AgCuAl4 (P4/mcc, No. 124) by rev-vdW-DF2 => average volume per atom 16.3 A^3/atom
Cd5S3SeTe (R3m) by Stillinger-Weber (force field) => average volume per atom 27.0 A^3/atom
Ba2TiS2Se2 (I4/mmm, No. 139) by DFT-PBEsol => average volume per atom 25.8 A^3/atom
TiMo7 (P4/mmm, No. 123) by HISS+SOC => computed energy band gap 0.00 eV
LaRuGe3 (I4mm, No. 107) by DFT (LDA) => computed energy band gap 0.00 eV
W2IrPt (P4/mmm, No. 123) by DFT-r2SCAN => density of states within about 0.2 eV of the Fermi energy 0.536 states/eV per atom, average vF 5.020 10⁵ m/s, orientationally averaged unscreened plasma frequency 5.954 eV, free-carrier plasma energy in the ab plane 6.645 eV, ħω_p,c 4.246 eV, product of resistivity and electron mean free path, averaged over directions 9.533 10⁻¹⁶ Ω m²
NbCoMo4 (Cmm2, No. 35) by vdW-DF-cx => density of states within about 0.2 eV of the Fermi energy 0.784 states/eV per atom
CoCu4In (F-43m, No. 216) by DFT-r2SCAN (remark: not the ground state) => density of states within about 0.2 eV of the Fermi energy 0.468 states/eV per atom, spin polarization ratio near the Fermi energy -14.05 %, max. atomic spin moment ms 1.993 Bohr magnetons
Sr2CaPd3Si6 (C2/m, No. 12), with the lattice vectors of Sr2CaNi3Si6 by AM05 => density of states within about 0.4 eV of the Fermi energy 0.282 states/eV per atom
CsAsSTe (R3m, No. 160) by DFT-PBEsol => G_VRH 18.76 GPa, Young's modulus (Voigt–Reuss–Hill average) 48.12 GPa, C11 59.87 GPa, C12 23.80 GPa, C13 22.76 GPa
ZrTa3Nb4 (P4/mmm, No. 123) by DFT-r2SCAN => formation enthalpy 0.05 eV atom⁻¹
RuCd2 (I4/mcm, No. 140), with the lattice vectors of RuSn2 by DFT-r2SCAN => avg. NN distance rNN 2.703 Å, average Cd-site bond length (15 nearest neighbors) 3.278 Å
BeCaSnSiP4 (I-4, No. 82) by DFT-PBEsol => min. optical phonon freq. at Γ (imag. as negative) 76.01 1/cm
TiWS2Te2 (P3m1, No. 156) by r²SCAN+D3(BJ)-ATM => density of states within about 0.2 eV of the Fermi energy 0.277 states/eV per atom
BiTlSe3 (R3m), on the lattice of BiInSe3 by PET-OMAD-S+D3(BJ) (machine-learned potential) (remark: without LO-TO splitting) => maximum zone-center phonon frequency (no LO-TO splitting) 176 1/cm
SrCaNi2Zn (Imm2, No. 44) by r²SCAN+rVV10 => formation enthalpy -0.11 eV atom⁻¹